| Compound | Symmetry | Functional | Result |
|---|---|---|---|
| hexagonal W3MoC4 | P-6m2 | r2SCAN | crystal density 13.89 g/cm3; total density of states (TDOS) at E_F 0.15 per eV per atom |
| orthorhombic ZrRuIrGa | Pmmm | HSEsol | crystal density 12.55 g/cm3; E_compound − E_competing phases 81 meV/atom |
| KNb2CS2 | R-3m | r2SCAN | crystal density 5.05 g/cm3; E_compound − E_competing phases 144 meV/atom; crystal binding energy relative to isolated atoms 5.57 eV per atom; total density of states (TDOS) at E_F 0.39 per eV per atom |
| hexagonal LiMgOF | P-6m2 | r2SCAN | crystal density 2.65 g/cm3; E_compound − E_competing phases 106 meV/atom; crystal binding energy relative to isolated atoms 4.72 eV per atom |
| orthorhombic BaAg2HfS4 | I222 | r2SCAN | crystal density 5.42 g/cm3; crystal binding energy relative to isolated atoms 4.57 eV per atom |
| Zr11N12 | R-3m | r2SCAN | crystal density 6.92 g/cm3; E_compound − E_competing phases 95 meV/atom; crystal binding energy relative to isolated atoms 7.04 eV per atom; total density of states (TDOS) at E_F 0.25 per eV per atom |
| Lu2BeSiO6 | P21/c | r2SCAN | crystal density 8.72 g/cm3; E_compound − E_competing phases 217 meV/atom; crystal binding energy relative to isolated atoms 6.69 eV per atom |
| tetragonal Cd2AlAsCl4 | I4_1/a | r²SCAN+rVV10 | crystal density 3.68 g/cm3; crystal binding energy relative to isolated atoms 3.05 eV per atom |